First-principles data

With r2SCAN+rVV10 on rescaled r2SCAN geometries, we obtain for He bound to the Ru vacancy in ruthenium aluminide (RuAl) (space group Pm-3m) (helium with 8 Al and 6 Ru in its coordination shell) (remark: not checked against measurements) an E<sub>b</sub> of interstitial He to the vacancy (no ZPE, E<sub>b</sub> > 0 for attraction) of 3.14 eV and a vacancy trap binding energy for the helium interstitial (attraction positive, r2SCAN ZPVE included) of 3.16 eV.